With r2SCAN-D4/SMD//B3LYP-D4, we obtain for the Ge-H cleavage reaction between the OH⁻ anion and SiGe in aqueous media (cluster model: Ge(SiH$_3$)$_2$(OH)-H) (3 further explicit waters, etchant at 1 mol/L, a second alternative to the lowest path found, direct path with no adduct) (remark: this method missed its lab check; ωB97M-V's barriers for Ge and SiGe are far above those from measured etch rates) an activation free energy at 25 °C (largest rise from the reactants or any earlier minimum) of 95.0 kJ/mol.